When YSbS (I4/mmm) is calculated with r2SCAN, the wavelength of the dip in R(λ) is 570 nm and the minimum reflectance of the dip is 33 %.
When La$_{2}$IrCu (Amm2) is calculated with r2SCAN, the wavelength of the dip in R(λ) is 420 nm and the minimum reflectance of the dip is 50 %.
When Cu$_{8}$ZnAl$_{2}$ (P$\bar{1}$) is calculated with r2SCAN, the wavelength of the dip in R(λ) is 520 nm and the minimum reflectance of the dip is 41 %.
We ran r2SCAN on LaY$_{5}$Au$_{6}$ (Cmmm) and found that its wavelength of the dip in R(λ) is 510 nm and its minimum reflectance of the dip is 40 %.
We ran r2SCAN on Hf$_{2}$MnFe (Fm$\bar{3}$m) and found that its wavelength of the dip in R(λ) is 600 nm and its minimum reflectance of the dip is 35 %.
When Pr$_{3}$TiSb$_{5}$ (P6$_{3}$/mcm) is calculated with r²SCAN+rVV10, the wavelength of the dip in R(λ) is 520 nm and the minimum reflectance of the dip is 47 %.
When V$_{5}$MnRu$_{4}$ (P4/mmm) is calculated with r2SCAN, the wavelength of the dip in R(λ) is 520 nm and the minimum reflectance of the dip is 57 %.
When o-MAX TiMo$_{2}$AlC$_{2}$ is calculated with r2SCAN, the wavelength of the dip in R(λ) is 520 nm and the minimum reflectance of the dip is 43 %.